Calculated properties

NiPt4Mn3 (space group Cmmm); GGA-PBEsol; cell volume per atom: 13.6 Å^3/atom